LiV₂O₆H in C2/c, no. 15 by r2SCAN → n(V 3d) per atom summed over filled states 2.9, barycentre of the filled part of the V 3d band referenced to the valence band edge Ev -2.91 eV, n(O 2p) per atom summed over filled states 4.8, barycentre of the filled part of the O 2p band referenced to the valence band edge Ev -1.91 eV, n(H 1s) per atom summed over filled states 0.3, barycentre of the filled part of the H 1s band referenced to the valence band edge Ev -5.97 eV
KCaCl3 in Pm-3m by r²SCAN+rVV10 → n(K 3p) per atom summed over filled states 6.0, barycentre of the filled part of the K 3p band referenced to the valence band edge Ev -11.94 eV, n(Cl 3p) per atom summed over filled states 5.8, barycentre of the filled part of the Cl 3p band referenced to the valence band edge Ev -1.05 eV
Ca₃PtSn₃Ge₂ in P6̄2m, no. 189 by r2SCAN → n(Ge 4s) per atom summed over filled states 1.6, mean energy of the filled germanium 4s states measured from the Fermi level -8.39 eV, n(Ge 4p) per atom summed over filled states 3.5, mean energy of the filled germanium 4p states measured from the Fermi level -2.55 eV
FePdP₆ in C2/m, no. 12 by r2SCAN → n(Fe 3d) per atom summed over filled states 7.1, mean energy of the filled iron 3d states measured from the Fermi level -2.28 eV, n(Pd 4d) per atom summed over filled states 8.9, mean energy of the filled palladium 4d states measured from the Fermi level -5.24 eV, n(P 3p) per atom summed over filled states 3.4, mean energy of the filled phosphorus 3p states measured from the Fermi level -4.75 eV
ScHfSe3 in C2/m by r2SCAN → n(Sc 3d) per atom summed over filled states 1.8, n(Hf 5d) per atom summed over filled states 2.8, n(Se 4p) per atom summed over filled states 4.6, mean energy of the filled selenium 4p states measured from the Fermi level -4.20 eV
AcAgOSe in P4/nmm, no. 129 by r2SCAN → n(Ag 4d) per atom summed over filled states 9.8, barycentre of the filled part of the Ag 4d band referenced to the valence band edge Ev -3.66 eV, n(Ac 6d) per atom summed over filled states 1.2, barycentre of the filled part of the Ac 6d band referenced to the valence band edge Ev -3.00 eV, n(Ac 5f) per atom summed over filled states 0.4, barycentre of the filled part of the Ac 5f band referenced to the valence band edge Ev -2.39 eV
MgCoCu in Imma, no. 74 by r2SCAN → n(Co 3d) per atom summed over filled states 7.9, mean energy of the filled cobalt 3d states measured from the Fermi level -2.15 eV, n(Cu 3d) per atom summed over filled states 9.8, mean energy of the filled copper 3d states measured from the Fermi level -3.27 eV
Mn₂PdCuSb₂ in R3m, no. 160 by r2SCAN → n(Sb 5s) per atom summed over filled states 1.7, mean energy of the filled antimony 5s states measured from the Fermi level -10.04 eV, n(Sb 5p) per atom summed over filled states 4.0, mean energy of the filled antimony 5p states measured from the Fermi level -3.66 eV
BaMnBiF in P4/nmm by r²SCAN+rVV10 → n(Ba 5p) per atom summed over filled states 6.0, barycentre of the filled part of the Ba 5p band referenced to the valence band edge Ev -13.49 eV, n(Mn 3d) per atom summed over filled states 5.5, barycentre of the filled part of the Mn 3d band referenced to the valence band edge Ev -3.26 eV, n(Bi 6s) per atom summed over filled states 1.8, barycentre of the filled part of the Bi 6s band referenced to the valence band edge Ev -10.58 eV
Ca₃Pt₂P₄ in C2/m, no. 12 by r2SCAN → n(Pt 5d) per atom summed over filled states 9.1, mean energy of the filled platinum 5d states measured from the Fermi level -3.94 eV, n(P 3p) per atom summed over filled states 4.0, mean energy of the filled phosphorus 3p states measured from the Fermi level -4.15 eV
La₂Ni₃ZnAs₄ in P4̄m2, no. 115 by r2SCAN → n(La 5d) per atom summed over filled states 2.3, n(La 4f) per atom summed over filled states 0.2, mean energy of the filled lanthanum 4f states measured from the Fermi level -1.98 eV, n(Ni 3d) per atom summed over filled states 8.9, mean energy of the filled nickel 3d states measured from the Fermi level -2.13 eV, n(Zn 3d) per atom summed over filled states 9.9
LiY₂Ir in Fm3̄m, no. 225 by r2SCAN → n(Y 4d) per atom summed over filled states 2.2, mean energy of the filled yttrium 4d states measured from the Fermi level -1.92 eV, n(Ir 5d) per atom summed over filled states 8.1, mean energy of the filled iridium 5d states measured from the Fermi level -2.56 eV